With r2SCAN, we obtain for an O atom (bonded to 2 In, 1 Ga and 1 Zn; 3.15 Å from the defect) at an O vacancy (charge +2; the missing O was bonded to 1 In, 1 Ga and 2 Zn; nearest metals Zn at 2.3 Å, Zn at 2.3 Å, Ga at 2.9 Å, Ga at 3.2 Å and In at 3.7 Å) in amorphous In-Ga-Zn oxide (In:Ga:Zn = 4:2:3) (remark: such values missed their lab check; a learned potential made the glass; includes a lasting rearrangement of the glass) a quadrupole coupling C_Q of ¹⁷O of -3.33 MHz and a field-gradient asymmetry η of 0.52.
Calculations on an O atom (bonded to 2 Ga and 2 Zn; 2.63 Å from the defect) at an O vacancy holding one H (charge +1; as H on metal; the missing O was bonded to 1 In, 1 Ga and 2 Zn; nearest metals Ga at 1.9 Å, Zn at 2.0 Å, Zn at 2.4 Å, In at 2.8 Å and Zn at 3.6 Å) in amorphous In-Ga-Zn-O (In:Ga:Zn = 1:3:6) with HSE06 on r2SCAN geometries (remark: such values missed their lab check; a learned potential made the glass) yield a quadrupole coupling C_Q of ¹⁷O of -3.27 MHz.
With HSE06 on r2SCAN geometries, we obtain for an O atom (bonded to 4 Zn at 1.90 to 2.03 Å) in a-InGaZnO4 at a low density of 4.75 g/cm³ (quenched, defect-free, sample ID 6) (remark: such values missed their lab check; a learned potential made the glass) a quadrupole coupling C_Q of ¹⁷O of 1.87 MHz.
Calculations on an O atom (bonded to 3 In and 1 Ga; 3.30 Å from the defect) at interstitial H (charge -1; as H on metal; nearest metals Zn at 1.7 Å, Ga at 1.9 Å, Zn at 2.6 Å, Ga at 2.9 Å and In at 3.0 Å) in amorphous In-Ga-Zn-O (In:Ga:Zn = 1:2:1) with LAK on r2SCAN geometries (remark: such values missed their lab check; a learned potential made the glass; usually not the lowest form at this charge; includes a lasting rearrangement of the glass) yield a quadrupole coupling C_Q of ¹⁷O of -2.97 MHz.
With LAK on r2SCAN geometries, we obtain for an O atom (bonded to 3 In; 3.10 Å from the defect) at interstitial H (charge -1; as H on metal; nearest metals Zn at 1.6 Å, In at 1.8 Å, In at 3.2 Å, In at 3.4 Å and Ga at 3.5 Å) in amorphous In-Ga-Zn-O (In:Ga:Zn = 2:1:1) (remark: such values missed their lab check; a learned potential made the glass; usually not the lowest form at this charge; includes a lasting rearrangement of the glass) a quadrupole coupling C_Q of ¹⁷O of 3.64 MHz.
Calculations on an O atom (bonded to 2 In and 1 Ga; 3.06 Å from the defect) at an O vacancy (charge +2; the missing O was bonded to 3 In; nearest metals In at 2.2 Å, In at 2.2 Å, In at 2.7 Å, In at 3.4 Å and In at 3.6 Å) in amorphous In-Ga-Zn-O (In:Ga:Zn = 3:1:1) with HSE06 on r2SCAN geometries (remark: such values missed their lab check; a learned potential made the glass; includes a lasting rearrangement of the glass) yield a quadrupole coupling C_Q of ¹⁷O of 5.39 MHz.
Calculations on an O atom (bonded to 2 In and 2 Ga at 1.89 to 2.24 Å) in amorphous InGaO_x (In/Ga = 1/2) (quenched, defect-free, sample ID 1) with LAK on r2SCAN geometries (remark: such values missed their lab check; a learned potential made the glass) yield a quadrupole coupling C_Q of ¹⁷O of 2.94 MHz.
Calculations on an O atom (bonded to 1 In, 1 Ga and 1 Zn; to 2 In, 1 Ga and 1 Zn without the defect; 2.34 Å from the defect) at an O vacancy holding one H (charge +1; as H on metal; the missing O was bonded to 3 In and 1 Ga; nearest metals Ga at 2.1 Å, In at 2.2 Å, In at 2.3 Å, In at 2.6 Å and Zn at 3.6 Å) in amorphous In-Ga-Zn oxide (In:Ga:Zn = 3:2:1) with r2SCAN (remark: such values missed their lab check; a learned potential made the glass) yield a quadrupole coupling C_Q of ¹⁷O of 5.67 MHz and a field-gradient asymmetry η of 0.48.
Calculations on an O atom (bonded to 2 In and 1 Ga; 3.16 Å from the defect) at an O vacancy holding one H (charge -1; as H on metal; the missing O was bonded to 1 In and 2 Ga; nearest metals Ga at 2.0 Å, In at 2.1 Å, Ga at 2.2 Å, Ga at 2.6 Å and Ga at 3.4 Å) in amorphous In-Ga-Zn-O (In:Ga:Zn = 2:3:1) with r2SCAN (remark: such values missed their lab check; a learned potential made the glass; it may ionize in a larger cell; metals trap two of the electrons, and in HSE06 such forms are almost never as stable as charge +1) yield a quadrupole coupling C_Q of ¹⁷O of 4.70 MHz and a field-gradient asymmetry η of 0.42.
With LAK on r2SCAN geometries, we obtain for an O atom (bonded to 3 In and 1 Zn; 2.86 Å from the defect) at an O vacancy holding one H (charge -1; as H on metal; the missing O was bonded to 1 In and 3 Zn; nearest metals Zn at 1.6 Å, Zn at 1.8 Å, In at 2.0 Å, Zn at 2.2 Å and Zn at 3.1 Å) in amorphous In-Ga-Zn-O (In:Ga:Zn = 5:1:6) (remark: such values missed their lab check; a learned potential made the glass; it may ionize in a larger cell; metals trap two of the electrons, and in HSE06 such forms are almost never as stable as charge +1; the sign means little, as η is near 1) a quadrupole coupling C_Q of ¹⁷O of -1.16 MHz.
With r2SCAN with semicore states, we obtain for an O atom (bonded to 4 Zn at 1.90 to 2.06 Å) in amorphous InZnO_x (In/Zn = 1/3) (quenched, defect-free, sample ID 2) (remark: such values missed their lab check; a learned potential made the glass) a quadrupole coupling C_Q of ¹⁷O of 1.49 MHz.
With LAK on r2SCAN geometries, we obtain for an O atom (bonded to 1 In, 1 Ga and 2 Zn at 1.84 to 2.27 Å) in amorphous In-Ga-Zn-O (In:Ga:Zn = 2:2:1) (quenched, defect-free, sample ID 4) (remark: such values missed their lab check; a learned potential made the glass) a quadrupole coupling C_Q of ¹⁷O of 1.98 MHz.
Calculations on an O atom (bonded to 2 In and 2 Zn; 2.94 Å from the defect) at interstitial H (charge -1; as a hydroxyl; nearest metals Zn at 2.4 Å, Zn at 2.4 Å, Zn at 2.5 Å, In at 2.7 Å and In at 3.0 Å) in amorphous InZnO_x (In/Zn = 1/1) with r2SCAN (remark: such values missed their lab check; a learned potential made the glass; it may ionize in a larger cell; metals trap two of the electrons, and in HSE06 such forms are almost never as stable as charge +1) yield a quadrupole coupling C_Q of ¹⁷O of 3.52 MHz and a field-gradient asymmetry η of 0.19.
Calculations on an O atom (bonded to 1 In, 2 Ga and 1 Zn; 2.84 Å from the defect) at interstitial H (charge -1; as H on metal; nearest metals Ga at 1.6 Å, Zn at 1.9 Å, Zn at 2.3 Å, In at 3.0 Å and Zn at 3.2 Å) in amorphous In-Ga-Zn-O (In:Ga:Zn = 1:1:2) with r2SCAN (remark: such values missed their lab check; a learned potential made the glass; usually not the lowest form at this charge; includes a lasting rearrangement of the glass) yield a quadrupole coupling C_Q of ¹⁷O of 3.35 MHz and a field-gradient asymmetry η of 0.56.
With HSE06 on r2SCAN geometries, we obtain for an O atom (bonded to 1 Ga and 2 Zn; 3.04 Å from the defect) at an O vacancy holding one H (charge -1; as H on metal; the missing O was bonded to 3 Ga; nearest metals Ga at 1.4 Å, In at 2.1 Å, Zn at 2.4 Å, Ga at 3.3 Å and Ga at 3.4 Å) in amorphous In-Ga-Zn-O (In:Ga:Zn = 1:3:2) (remark: such values missed their lab check; a learned potential made the glass; metals trap two of the electrons, and in HSE06 such forms are almost never as stable as charge +1) a quadrupole coupling C_Q of ¹⁷O of 5.40 MHz.
With HSE06 on r2SCAN geometries, we obtain for an O atom (bonded to 2 In and 2 Zn at 1.89 to 2.40 Å) in amorphous In-Ga-Zn-O (In:Ga:Zn = 3:1:2) (quenched, defect-free, sample ID 7) (remark: such values missed their lab check; a learned potential made the glass) a quadrupole coupling C_Q of ¹⁷O of -2.40 MHz.
Calculations on an O atom (bonded to 4 In; 3.32 Å from the defect) at interstitial H (charge +1; as a hydroxyl; nearest metals In at 2.6 Å, In at 2.7 Å, In at 2.8 Å, In at 2.9 Å and In at 3.1 Å) in amorphous-phase In2O3 with LAK on r2SCAN geometries (remark: such values missed their lab check; a learned potential made the glass) yield a quadrupole coupling C_Q of ¹⁷O of -2.21 MHz.
With HSE06 on r2SCAN geometries, we obtain for an O atom (bonded to 3 In and 1 Zn at 2.04 to 2.23 Å) in amorphous In-Ga-Zn-O (In:Ga:Zn = 2:1:2) (quenched, defect-free, sample ID 2) (remark: such values missed their lab check; a learned potential made the glass) a quadrupole coupling C_Q of ¹⁷O of 2.98 MHz.
Calculations on an O atom (bonded to 2 In and 2 Zn at 2.06 to 2.14 Å) in amorphous In-Ga-Zn-O (In:Ga:Zn = 5:1:3) (quenched, defect-free, sample ID 4) with LAK on r2SCAN geometries (remark: such values missed their lab check; a learned potential made the glass) yield a quadrupole coupling C_Q of ¹⁷O of -1.54 MHz.